Task: estimate the r²SCAN result for the (110) surface of Bi12SnO20 (I23).
Answer: non-dissociative H2 adsorption energy with the r2SCAN functional -0.06 eV

Task: estimate the r2SCAN, from the Fermi surface result for the Sc-Rh-Cu compound Sc3Rh4Cu (P4/mmm).
Answer: average plasma frequency 4.56 eV

Q: What does RPBE give for the (111) surface plane of Ti-Au-Al compound TiAuAl2 (P4/mmm) (slab: large)?
A: The RPBE adsorption energy of H is -0.35 eV, the *OH adsorption energy ΔE from RPBE is -1.275 eV and the difference in adsorption energy (H minus OH) calculated with the RPBE functional is 0.92 eV.

Q: What does r²SCAN give for uranium cobalt germanide (UCoGe) (Pnma)?
A: The enthalpy of formation is -0.40 eV/atom.

Q: What does r²SCAN give for the (301) surface plane of Ni-Pt compound NiPt8 (I4/mmm)?
A: The workfunction is 5.54 eV.

Q: What does r²SCAN give for the Hf-Ru-Ga compound HfRuGa (P-62m)?
A: The shear modulus μ is 106 GPa and the elastic modulus is 268 GPa.

Task: estimate the r²SCAN result for ZnAlAsS (Pmn2_1).
Answer: shear modulus μ 40 GPa and elastic modulus 101 GPa

Task: estimate the r2SCAN+rVV10 result for Pd3P2S8 (P-3m1).
Answer: total magnetic moment per atom 0.00 μB/atom

Q: What does r²SCAN give for zinc titanium nitride (ZnTiN2) (R-3m)?
A: The shear modulus μ is 85 GPa and the elastic modulus is 227 GPa.

Q: What does r²SCAN give for the (010) surface of TaNi5 (Cmmm) (no spin)?
A: The workfunction is 4.39 eV.

Task: estimate the RPBE result for Ag5Sn2 (C2/c) (remark: +0.78 eV on another face).
Answer: difference in adsorption energy (O minus OH) calculated with the RPBE functional 0.43 eV

Task: estimate the r²SCAN result for the (111) surface of Hf3Zn3O (Fd-3m).
Answer: specific surface energy 1.70 J/m^2